Crystal, System, Theory, Remark, Result
W(110) (clean surface), "reaction Mo(PhEt)2 → C16H19Mo* + H* (by C-H scission; Mo(PhEt)2 = bis(ethylbenzene)molybdenum) at a full inhibitor layer of bis(dimethylamino)dimethylsilane (bound by SiMe2(NMe2)2 → SiC4H12N* + C2H6N*; 1.3 per nm²), less one molecule per cell,, 1.48 nm² supercell, gas pressure 10 Pa", transition-state theory on optB88-vdW//r2SCAN+rVV10, not checked against measurements; crowded by its periodic images; with estimated vibrations, Arrhenius activation energy of the reaction from the adsorbed state (250 °C) 0.81 eV; log10 of the rate constant of the reaction from the adsorbed state in s⁻¹ (250 °C) 5.3
a-SiO2 (4.1 OH/nm²), "reaction O-H* + Ru(tmm)(CO)3 → O-Ru(CO)3(tmm·H)* (Ru(tmm)(CO)3 = tricarbonyl(trimethylenemethane)ruthenium) at a full inhibitor layer of trimethoxy(phenyl)silane (bound by SiPh(OMe)3 + H* → SiC8H11O2* + CH4O; 2.1 per nm²), less one molecule per cell,, 1.45 nm² supercell, gas pressure 10 Pa", transition-state theory on ωB97M-V//r2SCAN+rVV10, "not checked against measurements; from a constrained structure, not a true saddle; one patch of a glass that a learned potential made; the reference layer relaxed to a lower form; the slab has a lower form; with estimated vibrations", "Arrhenius activation energy of the reaction from the adsorbed state (250 °C) 1.63 eV; log10 of the rate constant of the reaction from the adsorbed state in s⁻¹ (250 °C) -3.7; log10 of the reverse rate constant in s⁻¹ (250 °C) -2.4; log10 of the forward rate per site in s⁻¹, ignoring the reverse reaction (250 °C) -10.2"
"OH- and NH-terminated β-Si3N4(0001) (6.0 OH/nm², 6.0 NH/nm²)", "reaction O-H* + RuO4 → O-RuO3(OH)*, 1.50 nm² supercell, gas pressure 10 Pa", transition-state theory on HSE06-D3(BJ)//r2SCAN+rVV10, r2SCAN+rVV10 missed its lab check on sticking probabilities; its electronic state is in doubt; the slab has a lower form, "Arrhenius activation energy of the reaction from the adsorbed state (250 °C) 1.46 eV; log10 of the rate constant of the reaction from the adsorbed state in s⁻¹ (250 °C) -1.8; log10 of the reverse rate constant in s⁻¹ (250 °C) 10.5; log10 of the forward rate per site in s⁻¹, ignoring the reverse reaction (250 °C) -9.2"
ruthenium (0001) surface with an ordered (2×2) oxygen adlayer in hcp hollows at 1/4 monolayer coverage, "reaction Ru(tmm)(CO)3 → Ru(tmm)(CO)2* + CO* (Ru(tmm)(CO)3 = tricarbonyl(trimethylenemethane)ruthenium), 1.01 nm² supercell, gas pressure 10 Pa", transition-state theory on r2SCAN+rVV10, this method missed its lab check on sticking probabilities, "Arrhenius activation energy of the reaction from the adsorbed state (250 °C) 0.57 eV; log10 of the prefactor of the reaction from the adsorbed state in s⁻¹ (250 °C) 13.1; log10 of the rate constant of the reaction from the adsorbed state in s⁻¹ (250 °C) 7.6; log10 of the reverse rate constant in s⁻¹ (250 °C) 6.5; log10 of the forward rate per site in s⁻¹, ignoring the reverse reaction (250 °C) 4.2"
bare Cu(111), "reaction Ru(EtCp)2 → C14H17Ru* + H* (by C-H scission; Ru(EtCp)2 = bis(ethylcyclopentadienyl)ruthenium) at a full inhibitor layer of HCOOH (bound by HCOOH → CHO2* + ½ H2; 6.7 per nm²), 1.48 nm² cell, gas at 10 Pa", transition-state theory on optB88-vdW//r2SCAN+rVV10, "not checked against measurements; an unconfirmed saddle; the inhibitors move aside, over an unknown barrier; with estimated vibrations", Arrhenius activation energy of the reaction from the adsorbed state (250 °C) 2.61 eV; log10 of the rate constant of the reaction from the adsorbed state in s⁻¹ (250 °C) -11.3; log10 of the reverse rate constant in s⁻¹ (250 °C) 5.3; log10 of the reaction probability per collision (250 °C) -19.6
bare amorphous Al2O3, "reaction Hf(NEtMe)4 → Hf(NEtMe)3* + NEtMe* (Hf(NEtMe)4 = tetrakis(ethylmethylamido)hafnium), 1.11 nm² cell, gas at 10 Pa", transition-state theory on optB88-vdW//r2SCAN+rVV10, r2SCAN+rVV10 missed its lab check on sticking probabilities; an unconfirmed saddle; crowded by its periodic images; includes a rearrangement of the surface; one patch of a glass that a learned potential made; with estimated vibrations, "Arrhenius activation energy of the reaction from the adsorbed state (250 °C) 1.15 eV; log10 of the rate constant of the reaction from the adsorbed state in s⁻¹ (250 °C) 3.4; log10 of the forward rate per site in s⁻¹, ignoring the reverse reaction (250 °C) 3.3"
"AlN(0001) fully covered by NH2 and NH3 in a 3:1 ratio, one per top Al site", "reaction N-H* + MoO2Cl2 → N-MoO2Cl* + HCl, 1.00 nm² supercell, gas pressure 10 Pa", transition-state theory on r2SCAN+rVV10, this method missed its lab check on sticking probabilities; a higher saddle may lie on the way; a lower path may exist; includes a surface proton's move; other bonds change too; the polar slab has an unscreened field; the saddle may be that of another motion, Arrhenius activation energy of the reaction from the adsorbed state (250 °C) 0.73 eV; log10 of the prefactor of the reaction from the adsorbed state in s⁻¹ (250 °C) 13.4; log10 of the rate constant of the reaction from the adsorbed state in s⁻¹ (250 °C) 6.3
clean (100) surface of TiN, "reaction [C5H7O2]* + Mo(NMe2)4 → NMe2* + [C5H7O2]Mo(NMe2)3* (Mo(NMe2)4 = tetrakis(dimethylamido)molybdenum) at a full inhibitor layer of acetylacetone (enol) (bound by Hacac → C5H7O2* + ½ H2; 3.4 per nm²), less one molecule per cell,, 1.78 nm² supercell, gas pressure 10 Pa", transition-state theory on optB88-vdW//r2SCAN+rVV10, not checked against measurements; an unconfirmed saddle; other bonds change too; with estimated vibrations, "Arrhenius activation energy of the reaction from the adsorbed state (250 °C) 2.47 eV; log10 of the rate constant of the reaction from the adsorbed state in s⁻¹ (250 °C) -15.8; log10 of the reverse rate constant in s⁻¹ (250 °C) -2.0; log10 of the forward rate per site in s⁻¹, ignoring the reverse reaction (250 °C) -23.4"